First-principles data

Compound & Symmetry & Functional & Result \\
\hline
NaZrTcH6 & F-43m & r2SCAN & E$_{f}$ -0.38 eV atom⁻¹ \\
orthorhombic Li$_{2}$GeBr$_{4}$ & Fmm2, no. 42 & HSE06 & theoretical band gap 2.23 eV \\
rhombohedral CaMgBr$_{4}$ & R$\bar{3}$m, no. 166 & r2SCAN+rVV10 & E$_{f}$ -1.98 eV atom⁻¹ \\
Sc16O21 & P-1 & r2SCAN & theoretical band gap 0.42 eV \\
trigonal Sn$_{2}$SBr$_{2}$ & P$\bar{3}$m1, no. 164 & r2SCAN+rVV10 & theoretical E$_{P}$ at the smallest direct gap 0.56 eV \\
Y2GeTe7 & Pm & r2SCAN+D4 & volumetric mass density 6.14 g/cm3; decomposition energy (negative if stable) 79 meV/atom; Fermi-level density of states 0.26 per eV per atom \\
tetragonal MgNiGe & P4/nmm, no. 129 & r2SCAN & volumetric mass density 5.54 g/cm3; decomposition energy (negative if stable) 28 meV/atom; cohesive energy of the solid 3.75 eV atom⁻¹; Fermi-level density of states 0.56 per eV per atom \\
orthorhombic sodium thiocyanate & Pmn2$_{1}$, no. 31 & r2SCAN & electronic contribution to the dielectric constant 2.75; lowest zone-center optical phonon frequency 57 cm-1; maximum phonon frequency ω$_{max}$ at Γ (with NAC) 2111 cm-1; mean polar phonon frequency 170 cm-1 \\